crystal & space group & system & method & result \\
\hline
ScCsTe2O8 & P-3m1 & lattice fixed to that of ScCsSe2O8 & r²SCAN & calculated E_g (direct) 3.462 eV \\
Co2Sn3Pb & Fmm2 & - & optB86b-vdW & formation energy -0.01 eV atom⁻¹ \\
CsRbHgTe & P4222 & - & GGA-PBEsol & volume 40.4 Å^3/atom \\
C3Cl3BrN2S3 & P21/m & - & r2SCAN+D3(BJ)+SOC & m_e* 4.10 m0 \\
TFE & P21/c & at a pressure of 2 GPa & BLYP+D3(BJ) & volume 11.1 Å^3/atom \\
InAl3BAs5 & R3m & - & mBEEF & volume 22.1 Å^3/atom \\
Nb3Pt2 & P63/mmc & - & rMS-RPBEl & DOS within ~0.2 eV of E_F 0.878 states/eV per atom \\
HgScAu & P-62m & - & LDA (VWN) & DOS within ~0.2 eV of E_F 0.722 states/eV per atom \\